{"compound": "orthorhombic MgZr2SnO6 (magnesium zirconium tin oxide)", "space_group": "Ibca, #73", "method": "r2SCAN+rVV10", "calculated smallest direct band-gap energy Eg,dir [eV]": 1.57}
{"compound": "orthorhombic Fr2KSb (francium potassium antimonide)", "space_group": "Pmn21, #31", "method": "r2SCAN+rVV10", "mean atomic volume [Å^3/atom]": 45.9}
{"compound": "monoclinic AlV2O5 (aluminum vanadium oxide)", "space_group": "C2/c, #15", "method": "r2SCAN+U", "formation enthalpy [eV atom⁻¹]": -2.69}
{"compound": "monoclinic BrC2Li3", "space_group": "Cm, #8", "method": "DFT-r2SCAN", "calculated band gap Eg [eV]": 3.81}